DFT results

r2SCAN+D3(BJ)-ATM run on AlNbO4 (Pbcn) finished: heat of formation = -3.10 eV per atom
MACE-MPA-0 (machine-learned potential) run on KLaHfPbO6 (#216) finished: heat of formation = -2.47 eV per atom
PBEsol run on intermetallic NbNi9Zn2 (#123) finished: heat of formation = -0.22 eV per atom
PET-OMAD-S (machine-learned potential) run on PdSi (palladium silicide) (#140) finished: heat of formation = -0.42 eV per atom [expt.: PdSi (Pnma): formation enthalpy -57.7 kJ/mol (298 K)]
rev-vdW-DF2 run on ordered SnSe0.2Te0.8 (#139) finished: heat of formation = -0.36 eV per atom
PBE run on intermetallic CoAu2In3 (#156) (remark: doubtful: it includes the strain energy of another functional's geometry) finished: heat of formation = 0.17 eV per atom
PBE run on Nb3CrO8 (Immm) finished: heat of formation = -2.48 eV per atom
PBE run on ZrTi2GeO8 (#2) finished: heat of formation = -2.73 eV per atom